Computed values

According to DFT-r2SCAN, RhPSe in P213 has a phonon frequency ω of the mode with the highest Raman intensity of 225 1/cm, an area % of the strongest Raman peak of 39, a Raman scattering efficiency of the most intense mode of 4500 ×10⁻⁹ per cm per sr, a total Raman efficiency S_tot of 12000 ×10⁻⁹ per cm per sr and a directionally averaged high-frequency permittivity of 17.36.